crystal & space group & case & theory & net spin moment of the cell [μB] & largest spin moment on one atom [μB] \\
\hline
NaRhSe2 & No. 166 & neutral Rh-on-Se antisite defect, periodic cell with 28 atoms & r²SCAN+rVV10 & 1 & 0.744 \\